Calculated properties

Crystal; Symmetry; System; Theory; Principal component of A(¹⁷O) with the smallest absolute value [MHz]; ¹⁷O A-tensor eigenvalue of intermediate magnitude [MHz]; ¹⁷O A-tensor eigenvalue of largest magnitude [MHz]; Core contribution to the ¹⁷O Fermi contact term [MHz]
α-quartz SiO2; P3221, no. 154; germanium–oxygen defect pair (Ge_Si–O_i), charge +2, spin 1, about C1 symmetry, nucleus: O with 2 Si at 1.61 to 1.62 Å, 2.81 Å from the atom with the most spin; hybrid DFT (HSE06); 0.15; 0.23; -3.57; 0.78